compound  space group  case  functional  isotropic HFCC for ¹³C [MHz]  dipolar ¹³C hyperfine coupling constant T (A∥ = a_iso + 2T) [MHz]  spin-up minus spin-down electron count in the atom's Voronoi cell [electrons]
4H-SiC  P63mc  carbon-oxygen pair (C_{i}–O_{i}), 4H polytype, charge -1, spin 1/2, about Cs symmetry, nucleus: C with 1 C at 1.41 Å and 2 Si at 1.76 to 1.82 Å, part of the defect and with the most spin  PBEsol on HSE06 geometries  27.9  45.8  0.494